DFT results

Pd2CoF6 (space group P42/mnm, No. 136) by r2SCAN+U => bulk modulus 104 GPa
Be4Fe8Re3Sc (space group Pm-3m, No. 221) by DFT-r2SCAN => bulk modulus 152 GPa
Pd30Ni5B4 (space group I4/m, No. 87) by DFT-PBEsol => bulk modulus 197 GPa
Ti2Co3CuAl2 (space group Pn-3m) by DFT-r2SCAN => bulk modulus 158 GPa
CoO(OH) (space group R3m) by r2SCAN+rVV10 => bulk modulus 161 GPa
Fe3O4 (iron(II,III) oxide) (space group P2/m, No. 10) by r2SCAN+U => bulk modulus 171 GPa [measured: Fe3O4 (magnetite, spinel, Fd-3m): bulk modulus 187 GPa (298 K, isothermal, K' fixed at 4, high-pressure X-ray diffraction)]
VAl2MnS5 (space group P2/m, No. 10) by DFT-r2SCAN => bulk modulus 33 GPa
Ga2Se2S (space group Cc, No. 9) by r2SCAN+rVV10 => bulk modulus 38 GPa
Co2Fe8Ba3K2As10 (space group C2/m, No. 12) by DFT-r2SCAN => bulk modulus 50 GPa
CoZn (space group C2221) by DFT-r2SCAN => bulk modulus 146 GPa
Ca2Ru3O8 (space group C2/m) by DFT-r2SCAN => bulk modulus 136 GPa
Co9Mn7B4 (space group Cmmm, No. 65) by DFT-r2SCAN => bulk modulus 159 GPa